DFT results

the reaction Ru(PhEt)(chd)* + O* → Ru(chd)* + cyclo[C(CH2CH3)(O)CHCHCHCHCH]* on Ru(0001), PhEt: ethylbenzene, chd: 1,3-cyclohexadiene | rev-vdW-DF2 (remark: this method missed its lab check; the path may rise further; only an estimate, as no saddle converged) | activation energy E$_{a}$ (reference: reactants adsorbed separately) 2.22 eV